{"formula": "CsRbCaBrI₃", "sg": "Imm2, #44", "xc": "HISS", "average volume per atom [Å3/atom]": 47.2}
{"formula": "NbRhCo₂Ni₂", "sg": "Imm2, #44", "xc": "r²SCAN+rVV10", "average volume per atom [Å3/atom]": 12.1}